With DFT-r2SCAN, we obtain for HfPd2In (Fm-3m) an energy of formation of -0.74 eV per atom.
Calculations on RuPt intermetallic (P4/mmm, no. 123) with DFT-r2SCAN yield a density of 17.13 g/cm³, a mean distance to the nearest neighbour of 2.715 Å, a lattice constant a of 2.715 Å, a lattice constant c of 3.895 Å and a mean distance from the Ru site to its 12 nearest neighbours of 2.728 Å.
Calculations on Si2CGe (I-42d, no. 122) (-0.75% (001) biaxial strain) with GFN1-xTB (tight binding) yield a volume of 16.0 Å³ per atom.
Calculations on La2Ru3Fe (R-3m) with DFT-r2SCAN yield a net moment of 0.67 μB per atom.
Calculations on ScZn3InO6 (R3m) with PET-MAD-S 1.6+D3(BJ) (machine-learned potential) yield a shear modulus (Hill average) of 49.21 GPa, a Young's modulus (Hill average) of 133.4 GPa, an elastic constant C11 of 244.0 GPa, an elastic constant C12 of 158.9 GPa, an elastic constant C13 of 92.55 GPa and an elastic constant C33 of 226.0 GPa.
With DFT-PBEsol, we obtain for the molybdenum palladium silicide Mo2PdSi3 (Amm2, no. 38) (using the Mo2GeSi3 cell parameters) a calculated band gap of 0.00 eV.
Calculations on Ag2Te2Se (C2/m, no. 12) with AM05 yield a density of states within about 0.2 eV of the Fermi level of 0.552 states/eV per atom.
Calculations on In2Pb intermetallic (C2/m, no. 12) with DFT-PBEsol yield a density of states within about 0.2 eV of the Fermi level of 0.440 states/eV per atom.
Calculations on Ti2CrMn2Fe intermetallic (C2/m, no. 12) with DFT-r2SCAN (remark: doubtful; without LO-TO splitting) yield a top optical phonon of 401 cm⁻¹.
Calculations on the cesium silver fluoride CsAgF2 (R-3m, no. 166) with PET-MAD-S 1.6+D3(BJ) (machine-learned potential) yield a lowest optical phonon at the zone centre (negative if imaginary) of 66.81 cm⁻¹.
Calculations on Zn2Mg2SeTe3 (R3m) (+2% uniaxial strain along [11-20]) with GW (G0W0@r²SCAN) yield a calculated smallest direct gap of 2.707 eV.
With DFT-HSE06, we obtain for the niobium vanadium boride NbVB8 (C2/m, no. 12) (under 12 GPa pressure) a volume of 8.0 Å³ per atom.
Calculations on WPt2Cu (P4/mmm) (-0.75% biaxial strain in the (100) plane) with DFT-PBEsol (remark: without LO-TO splitting) yield a top optical phonon of 227 cm⁻¹.
With DFT-PBEsol, we obtain for In2Ga2BN5 (I-4m2, no. 119) a calculated band gap of 0.72 eV.
With DFT-r2SCAN, we obtain for ordered Si0.875Ge0.125 (P-43m, no. 215) an energy of formation of 0.00 eV per atom.
Calculations on CuSn4 intermetallic (Ccce, no. 68) (uniaxially strained by -1% along [010]) with DFT-r2SCAN yield a density of states within about 0.2 eV of the Fermi level of 0.395 states/eV per atom and a uniaxial stress, positive in tension of -0.972 GPa.
With DFT-HSE06, we obtain for the potassium strontium cadmium sulfide K2SrCd2S4 (C2/m, no. 12) (remark: doubtful: it includes the strain energy of another functional's geometry) an energy of formation of -1.28 eV per atom.
With DFT-r2SCAN, we obtain for the calcium aluminum tin hydride CaAlSnH (P3m1, no. 156) (remark: doubtful: two programs disagree under PBEsol) a hole mass (harmonic mean over directions) of 0.165 m_e.
With optB88-vdW, we obtain for Au3Ag (Cmmm) a volume of 17.9 Å³ per atom.
With PET-OMat-S+D3(BJ) (machine-learned potential), we obtain for ordered HgS0.25Se0.25Te0.5 (I-42m, no. 121) (+2.4% [110] uniaxial strain, lateral dimensions fixed) an energy relative to the unstrained cell of 3.780 meV/atom and a uniaxial stress, positive in tension of 1.574 GPa.
With SevenNet-l3i5 (machine-learned potential), we obtain for ZrAuHg4 (P6/mmm) a bulk modulus of 76 GPa.
Calculations on zirconium tungstate (C2/m, no. 12) with HSE06+BSE yield a binding energy of the lowest direct exciton of 1.352 eV, an energy of the lowest bright exciton of 3.688 eV and a refractive index at 589 nm with excitons of 2.063.
Calculations on La2NbAsO8 (I-4m2, no. 119) (+2% (100) biaxial strain) with DFT-PBEsol (remark: without LO-TO splitting) yield a top optical phonon of 855 cm⁻¹.
Calculations on the potassium silver telluride KAgTe (P6_3/mmc, no. 194) with DFT-PBEsol (remark: without LO-TO splitting) yield a top optical phonon of 150 cm⁻¹.